- Ca2MgCdN2I2 (space group Cmm2), neutral Mg-on-Ca antisite, 32-atom cell: PBE calculated maximum bandgap in the neighbourhood of the Fermi energy 0.702 eV, calculated E_gap (HOMO-LUMO) 0.702 eV
- SnO, As substituting for O in a sheet, 12.5% As: LDA electron work function 4.73 eV
- nisbite (nickel diantimonide), (010) surface, 9.6 Å film: PBE surface energy σ 0.72 J/m2
- InGaSe2 (space group P-3m1): PBE+D3(BJ) frequency of the lowest Γ-point optical mode (negative values denote imaginary frequencies) 17.79 1/cm
- CoNi2Si6 (100) (space group No. 71), 5.7 Å film: LDA surface energy σ 1.89 J/m2
- GeSi5 (space group No. 12): MACE-MPA-0 (machine-learned potential) volume per atom 20.9 Å3/atom
- ordered Hf0.25Zr0.75N (space group No. 44), Cl_N center (next to 2 Hf and 4 Zr), 25% Cl: PBEsol electronic density of states near the Fermi level (within about 0.4 eV) 0.395 states/eV per atom
- Al2PAs (space group R3m), Ge substituting for Al (next to 3 As and 1 P), under +0.5% of biaxial strain in the (0001) plane ({111} on the underlying cubic axes), 1 in 14: MS2 calculated maximum bandgap in the neighbourhood of the Fermi energy 1.762 eV, calculated E_gap (HOMO-LUMO) 0.000 eV
- WCrSi4 (space group No. 65): SevenNet-0 (machine-learned potential) ΔE_f -0.37 eV per atom
- Cs2YAgF6 (110) (space group No. 225), 10.0 Å film: r²SCAN+D3(BJ) conduction band minimum below the vacuum level 2.92 eV
- Si2CGe (space group No. 156): revPBE electronic density of states near the Fermi level (within about 0.4 eV) 0.174 states/eV per atom
- orthorhombic SiP (space group Cmc21), sheet, 1 layer: HSE06@PBE ionization energy 6.15 eV